DFT results

formula; space group; method; result
Sc2Ir; No. 227; r2SCAN; average volume per atom 19.2 Å3/atom
Pd5AgAs; No. 123; r2SCAN; "intermediate-to-maximum principal plasma frequency ratio 0.95; solar absorptivity of a planar surface 37 %; visible light transmittance of a film 10 nm thick 27 %; plasmonic figure of merit −ε′/ε″ at 633 nm 0.31; reflectivity at 633 nm 58 %; polarization-dependent reflectance difference (633 nm) 6 points"